1. BeCl₄Tl₂ [P2₁/m]: r²SCAN+rVV10 beryllium electric field gradient (V_zz) 0.063 ×10²¹ V/m², η_Q(Be) 0.06, magnitude of C_Q(Be) 0.080 MHz, Be NQR frequency ν_NQR (highest line) 0.040 MHz
2. Al₃Ba₃Si₂ [Cmcm]: r²SCAN silicon electric field gradient (V_zz) -1.20 ×10²¹ V/m², η_Q(Si) 0.83
3. BiMn₄Sb₃ [Pmm2]: r²SCAN bismuth electric field gradient (V_zz) 10.8 ×10²¹ V/m², η_Q(Bi) 0.07, magnitude of C_Q(Bi) 111 MHz, Bi NQR frequency ν_NQR (highest line) 18.4 MHz
4. Y2VCoSi2C [Cm]: r²SCAN vanadium electric field gradient (V_zz) -4.97 ×10²¹ V/m², η_Q(V) 0.88, magnitude of C_Q(V) 6.25 MHz, V NQR frequency ν_NQR (highest line) 1.23 MHz, cobalt electric field gradient (V_zz) -1.42 ×10²¹ V/m², η_Q(Co) 0.96
5. B₂TaZr [Amm2]: r²SCAN zirconium electric field gradient (V_zz) -2.74 ×10²¹ V/m², η_Q(Zr) 0.33, magnitude of C_Q(Zr) 11.6 MHz, Zr NQR frequency ν_NQR (highest line) 3.42 MHz, tantalum electric field gradient (V_zz) -12.0 ×10²¹ V/m², η_Q(Ta) 0.02
6. CeFrS₂ [P6₃/mmc]: r²SCAN+rVV10 francium electric field gradient (V_zz) -38.7 ×10²¹ V/m², η_Q(Fr) 0.00, sulfur electric field gradient (V_zz) 0.30 ×10²¹ V/m², η_Q(S) 0.00, magnitude of C_Q(S) 0.510 MHz, S NQR frequency ν_NQR (highest line) 0.255 MHz
7. FeSiTi₄ [P4/mcc]: r²SCAN titanium electric field gradient (V_zz) 1.73 ×10²¹ V/m², η_Q(Ti) 0.72, magnitude of C_Q(Ti) 10.4 MHz, Ti NQR frequency ν_NQR (highest line) 2.10 MHz, iron electric field gradient (V_zz) -6.19 ×10²¹ V/m², η_Q(Fe) 0.00
8. CrNb₆Rh [I4/mmm]: r²SCAN chromium electric field gradient (V_zz) -5.92 ×10²¹ V/m², η_Q(Cr) 0.00, magnitude of C_Q(Cr) 21.5 MHz, Cr NQR frequency ν_NQR (highest line) 10.7 MHz